{"compound": "NiAs-type ScTe", "system": "+3% biaxial strain in the (0001) plane, other dimensions held", "method": "PBE", "remark": "without LO-TO splitting", "highest Γ-point phonon frequency [1/cm]": 190}
{"compound": "NiPtCo2Si4", "space_group": "Pm, no. 6", "method": "MACE-MPA-0 (machine-learned potential)", "remark": "without LO-TO splitting", "highest Γ-point phonon frequency [1/cm]": 391}
{"compound": "BiPtY", "space_group": "F-43m, no. 216", "system": "-1% uniaxial strain along [111]", "method": "PBE", "remark": "without LO-TO splitting", "highest Γ-point phonon frequency [1/cm]": 157}
{"compound": "B2 TiRu", "space_group": "Pm-3m, no. 221", "method": "revPBE", "remark": "without LO-TO splitting", "highest Γ-point phonon frequency [1/cm]": 218}
{"compound": "HgZnSeTe", "space_group": "P3m1", "method": "Stillinger-Weber (force field)", "remark": "without LO-TO splitting", "highest Γ-point phonon frequency [1/cm]": 291}
{"compound": "GaIn5N6", "space_group": "P-6m2", "method": "PET-OMat-S (machine-learned potential)", "remark": "without LO-TO splitting", "highest Γ-point phonon frequency [1/cm]": 528}
{"compound": "rutile-type ZrO2", "space_group": "P42/mnm, no. 136", "system": "+2.4% biaxial strain in the (001) plane", "method": "PBEsol", "remark": "without LO-TO splitting", "highest Γ-point phonon frequency [1/cm]": 728, "experiment": "unstrained ZrO2 (monoclinic, P21/c): highest zone-centre phonon = 757 cm⁻¹ (highest Raman-active mode, Raman spectroscopy)"}
{"compound": "MoSnS4", "space_group": "P2/m, no. 10", "method": "LDA", "remark": "without LO-TO splitting", "highest Γ-point phonon frequency [1/cm]": 357}
{"compound": "TlAlSb2", "space_group": "P-4m2", "system": "+4.5% shear strain between [100] and [001]", "method": "PET-OMAD-S (machine-learned potential)", "remark": "without LO-TO splitting", "highest Γ-point phonon frequency [1/cm]": 295}
{"compound": "AgInAsCl", "space_group": "P3m1", "system": "+1% biaxial strain in the (0001) plane", "method": "PBEsol", "remark": "without LO-TO splitting", "highest Γ-point phonon frequency [1/cm]": 230}
{"compound": "Al2AsSb", "space_group": "R3m, no. 160", "method": "WC", "remark": "without LO-TO splitting", "highest Γ-point phonon frequency [1/cm]": 358}
{"compound": "hcp Ag", "space_group": "P63/mmc", "method": "vdW-DF-cx", "remark": "without LO-TO splitting", "highest Γ-point phonon frequency [1/cm]": 185}
{"compound": "KCuAgI3", "space_group": "Pmm2", "method": "PET-MAD-S 1.6 (machine-learned potential)", "remark": "without LO-TO splitting", "highest Γ-point phonon frequency [1/cm]": 137}
{"compound": "Ge7Si", "space_group": "Amm2, no. 38", "method": "GFN1-xTB (tight binding)", "remark": "without LO-TO splitting", "highest Γ-point phonon frequency [1/cm]": 310}
{"compound": "Zr2SrPbO6", "space_group": "Pmm2, no. 25", "method": "PBE", "remark": "without LO-TO splitting", "highest Γ-point phonon frequency [1/cm]": 710}
{"compound": "Al2Cu", "space_group": "P-3m1", "system": "-2% biaxial strain in the (0001) plane", "method": "PET-OMat-S (machine-learned potential)", "remark": "without LO-TO splitting", "highest Γ-point phonon frequency [1/cm]": 334}
{"compound": "Al4MnHgSe8", "space_group": "F-43m, no. 216", "method": "PET-OMat-S (machine-learned potential)", "remark": "not the ground state; without LO-TO splitting", "highest Γ-point phonon frequency [1/cm]": 346}
{"compound": "ZnMg2O3", "space_group": "P-3m1, no. 164", "method": "PBEsol", "remark": "without LO-TO splitting", "highest Γ-point phonon frequency [1/cm]": 611}
{"compound": "In2GaAlSb4", "space_group": "R3m", "method": "PBEsol", "remark": "without LO-TO splitting", "highest Γ-point phonon frequency [1/cm]": 309}
{"compound": "RuFe", "space_group": "P4/mmm, no. 123", "system": "+0.5% uniaxial strain along [100]", "method": "PBE", "remark": "doubtful; without LO-TO splitting", "highest Γ-point phonon frequency [1/cm]": 148}
{"compound": "MoRu2HfO8", "space_group": "P2/m, no. 10", "method": "SevenNet-l3i5 (machine-learned potential)", "remark": "without LO-TO splitting", "highest Γ-point phonon frequency [1/cm]": 733}
{"compound": "InGa2YN4", "space_group": "I-4m2, no. 119", "method": "PET-MAD-S 1.6 (machine-learned potential)", "remark": "without LO-TO splitting", "highest Γ-point phonon frequency [1/cm]": 642}
{"compound": "Sc3InN4", "space_group": "P4/mmm", "method": "PBEsol", "remark": "without LO-TO splitting", "highest Γ-point phonon frequency [1/cm]": 611}
{"compound": "MoW3S8", "space_group": "P-6m2, no. 187", "system": "+1% uniaxial strain along [1-100]", "method": "r²SCAN+rVV10", "remark": "without LO-TO splitting", "highest Γ-point phonon frequency [1/cm]": 471}